At the PBEsol on HSE06 geometries level, an N vacancy with added O (charge -1; 1.4 Å into the GaN from the interface at the Ga face (0001) of GaN; nearest its centre are O at 0.0 Å, Ga at 1.9 Å and Ga at 1.9 Å) in a stack of GaN capped with SiO₂ on its polar surfaces (remark: atoms' shifts narrowly missed their lab check; one small model of the interface) shows an initial-state Ga 2p binding-energy shift caused by the defect (mean over 2 atoms 1.9 Å from the defect's centre, the lower in value of 2 sorts there) of -0.25 eV, an initial-state Ga 2p binding-energy shift caused by the defect (one atom 1.9 Å from the defect's centre, the higher in value of 2 sorts there) of -0.16 eV, an initial-state Ga 2p binding-energy shift caused by the defect (one atom 2.6 Å from the defect's centre) of -1.67 eV, an initial-state N 1s binding-energy shift caused by the defect (one atom 2.9 Å from the defect's centre) of -0.32 eV, an initial-state N 1s binding-energy shift caused by the defect (mean over 3 atoms 3.0 Å from the defect's centre) of -0.27 eV and an initial-state O 1s binding-energy shift caused by the defect (one atom 3.1 Å from the defect's centre) of -0.35 eV. According to PBEsol on HSE06 geometries, a Ga dangling bond (backed by three N) (charge 0; spin moment 1 μB; 0.8 Å into the GaN from the interface at the Ga face (0001) of GaN; nearest its centre are Ga at 0.0 Å, N at 2.0 Å and N at 2.0 Å) in a stack of Al₂SiO₅/GaN(0001) (remark: atoms' shifts narrowly missed their lab check; one small model of the interface) has an initial-state Ga 2p binding-energy shift caused by the defect (mean over 2 atoms 3.2 Å from the defect's centre, the higher in value of 2 sorts there) of 0.03 eV, an initial-state Ga 2p binding-energy shift caused by the defect (mean over 2 atoms 3.3 Å from the defect's centre, the lower in value of 2 sorts there) of -0.04 eV, an initial-state Ga 2p binding-energy shift caused by the defect (mean over 2 atoms 3.3 Å from the defect's centre, the higher in value of 2 sorts there) of 0.07 eV, an initial-state N 1s binding-energy shift caused by the defect (one atom 3.3 Å from the defect's centre) of 0.01 eV, an initial-state O 1s binding-energy shift caused by the defect (one atom 3.6 Å from the defect's centre, the lower in value of 2 sorts there) of 0.01 eV and an initial-state O 1s binding-energy shift caused by the defect (one atom 3.6 Å from the defect's centre, the higher in value of 2 sorts there) of 0.13 eV. At the PBEsol on HSE06 geometries level, an N vacancy (charge -1; 6.0 Å into the GaN from the interface at the N face (000-1) of GaN; nearest its centre are Ga at 1.8 Å, Ga at 1.8 Å and Ga at 1.8 Å) in a stack of Si3N4 on the polar faces of GaN (remark: atoms' shifts narrowly missed their lab check; one small model of the interface) shows an initial-state Ga 2p binding-energy shift caused by the defect (one atom 1.8 Å from the defect's centre, the lower in value of 2 sorts there) of -0.40 eV, an initial-state Ga 2p binding-energy shift caused by the defect (mean over 2 atoms 1.8 Å from the defect's centre, the higher in value of 2 sorts there) of -0.30 eV, an initial-state Ga 2p binding-energy shift caused by the defect (one atom 1.9 Å from the defect's centre) of -0.35 eV, an initial-state N 1s binding-energy shift caused by the defect (mean over 2 atoms 3.0 Å from the defect's centre, the lower in value of 2 sorts there) of -0.26 eV, an initial-state N 1s binding-energy shift caused by the defect (one atom 3.0 Å from the defect's centre, the higher in value of 2 sorts there) of -0.19 eV and an initial-state N 1s binding-energy shift caused by the defect (mean over 2 atoms 3.1 Å from the defect's centre) of -0.30 eV.